First-principles data

Pb7S5SeTe [R3m]
functional: MACE-MPA-0 (machine-learned potential)
volume: 29 Å³/atom

defect chalcopyrite In2HgSe4
functional: PET-OMAD-S (machine-learned potential)
Voigt–Reuss–Hill shear modulus: 16.51 GPa
E_Hill: 41.50 GPa
elastic modulus C11: 39.42 GPa
elastic modulus C12: 20.45 GPa
elastic modulus C13: 22.78 GPa
elastic modulus C33: 46.41 GPa

NaCl-type ScSe, under biaxial strain of -2% in the (001) plane
functional: MACE-MPA-0 (machine-learned potential)
remark: without LO-TO splitting
highest phonon wavenumber at q = 0 (without LO–TO splitting): 229 cm⁻¹

AlIn3As2Sb2 [Pmm2], uniaxial strain ε = +2% along [010]
functional: evGW@r²SCAN
calculated energy band gap: 0.5 eV

ScYGe2 [Pm]
functional: r2SCAN
crystallographic density Dx: 5.522 g/cm3
average distance from each atom to its closest neighbor: 2.758 Å
mean bond length at the Sc site for 7-fold coordination: 2.954 Å
mean bond length at the Y site for 7-fold coordination: 2.961 Å

Cd6S5Se [Pmm2]
functional: PBEsol
lowest zone-center optical phonon frequency (negative if imaginary): 32.34 cm⁻¹

Ag2NiSi [I4/mmm]
functional: r2SCAN
crystallographic density Dx: 8.698 g/cm3
average distance from each atom to its closest neighbor: 2.667 Å
unit cell dimension a: 3.772 Å
unit-cell edge length c: 8.118 Å
average distance from the Ag site to its 12 nearest neighbors: 2.736 Å

PdSrH6 [R-3m], cell parameters taken from SrNiH6
functional: HSE06
calculated minimum direct energy gap: 3.157 eV